DFT results

When amorphous SiO2-TiO2-TeO2 (35 mol% SiO2 and 7 mol% TiO2, balance TeO2) is calculated with r²SCAN+rVV10 (remark: a learned potential made the glass; this method failed its lab check; its conductivities tend to be low), the 600 K thermal conductivity by the Allen-Feldman (AF) method is 0.646 W m⁻¹ K⁻¹.
When amorphous ZrO2-HfO2-La2O3-MgO (molar ratio 41.4:29.9:14.9:13.8) is calculated with r²SCAN+rVV10 (remark: a learned potential made the glass; this method failed its lab check; its conductivities tend to be low), the 600 K thermal conductivity by the Allen-Feldman (AF) method is 0.964 W m⁻¹ K⁻¹.
When amorphous Te70Si17Se13 is calculated with r²SCAN+rVV10 (remark: a learned potential made the glass; this method failed its lab check; its conductivities tend to be low), the 600 K thermal conductivity by the Allen-Feldman (AF) method is 0.119 W m⁻¹ K⁻¹.
We ran r²SCAN+rVV10 on amorphous Al0.76Si0.24O0.68N0.63 (remark: a learned potential made the glass; this method failed its lab check; its conductivities tend to be low) and found that its 600 K thermal conductivity by the Allen-Feldman (AF) method is 1.79 W m⁻¹ K⁻¹.
We ran r²SCAN+rVV10 on amorphous Si0.79N0.16H0.05 (density 2.418 g/cm³) (remark: a learned potential made the glass; this method failed its lab check; its conductivities tend to be low) and found that its 100 K thermal conductivity by the Allen-Feldman (AF) method is 0.429 W m⁻¹ K⁻¹, its 150 K thermal conductivity by the Allen-Feldman (AF) method is 0.578 W m⁻¹ K⁻¹, its 200 K thermal conductivity by the Allen-Feldman (AF) method is 0.665 W m⁻¹ K⁻¹, its 250 K thermal conductivity by the Allen-Feldman (AF) method is 0.718 W m⁻¹ K⁻¹, its 400 K thermal conductivity by the Allen-Feldman (AF) method is 0.789 W m⁻¹ K⁻¹ and its 500 K thermal conductivity by the Allen-Feldman (AF) method is 0.808 W m⁻¹ K⁻¹.
When amorphous Ge44Se44Te12 is calculated with r²SCAN+rVV10 (remark: a learned potential made the glass; this method failed its lab check; its conductivities tend to be low), the 100 K thermal conductivity by the Allen-Feldman (AF) method is 0.156 W m⁻¹ K⁻¹, the 150 K thermal conductivity by the Allen-Feldman (AF) method is 0.166 W m⁻¹ K⁻¹, the 200 K thermal conductivity by the Allen-Feldman (AF) method is 0.170 W m⁻¹ K⁻¹, the 250 K thermal conductivity by the Allen-Feldman (AF) method is 0.173 W m⁻¹ K⁻¹, the 400 K thermal conductivity by the Allen-Feldman (AF) method is 0.175 W m⁻¹ K⁻¹ and the 500 K thermal conductivity by the Allen-Feldman (AF) method is 0.176 W m⁻¹ K⁻¹.
When amorphous Zr70Y21Hf9 oxynitride with 8% N is calculated with r²SCAN+rVV10 (remark: a learned potential made the glass; this method failed its lab check; its conductivities tend to be low), the 600 K thermal conductivity by the Allen-Feldman (AF) method is 1.16 W m⁻¹ K⁻¹.
We ran r²SCAN+rVV10 on amorphous HfO2-WO3-La2O3 (molar ratio 58.5:39:2.6) (remark: a learned potential made the glass; this method failed its lab check; its conductivities tend to be low) and found that its 100 K thermal conductivity by the Allen-Feldman (AF) method is 0.317 W m⁻¹ K⁻¹, its 150 K thermal conductivity by the Allen-Feldman (AF) method is 0.414 W m⁻¹ K⁻¹, its 200 K thermal conductivity by the Allen-Feldman (AF) method is 0.485 W m⁻¹ K⁻¹, its 250 K thermal conductivity by the Allen-Feldman (AF) method is 0.539 W m⁻¹ K⁻¹, its 400 K thermal conductivity by the Allen-Feldman (AF) method is 0.633 W m⁻¹ K⁻¹ and its 500 K thermal conductivity by the Allen-Feldman (AF) method is 0.665 W m⁻¹ K⁻¹.